Simulation summary

When Sc$_3$RuC$_4$ (scandium ruthenium carbide) [Immm, orthorhombic] is calculated with DFT-r2SCAN, the field gradient Vzz (Ru) is 14.9 ×10²¹ V/m², the field gradient's asymmetry (Ru) is 0.04, the quadrupole coupling size (Ru) is 166 MHz, the highest NQR line (Ru) is 49.7 MHz, the field gradient Vzz (C) is 2.18 ×10²¹ V/m² and the field gradient's asymmetry (C) is 0.59.